Calculated properties

## amorphous SiO2 with 4.1 OH per nm², reaction O-H* + Hf(NMe2)4 → O-Hf(NMe2)3* + HNMe2 (Hf(NMe2)4 = tetrakis(dimethylamido)hafnium) at a full inhibitor layer of bis(dimethylamino)dimethylsilane (bound by SiMe2(NMe2)2 + H* → SiC4H12N* + C2H7N; 2.1 per nm²), less one molecule per cell,, 1.45 nm² cell, gas at 10 Pa
transition-state theory on optB88-vdW//r2SCAN+rVV10 results
remark: not checked against measurements; from a constrained structure, not a true saddle; one patch of a glass that a learned potential made; the reference layer relaxed to a lower form; the slab has a lower form; with estimated vibrations
log10 of the net rate per site in s⁻¹, ignoring competing reactions (150 °C): 4.0
log10 of the net rate per site in s⁻¹, ignoring competing reactions (250 °C): 2.6
log10 of the net rate per site in s⁻¹, ignoring competing reactions (350 °C): 1.3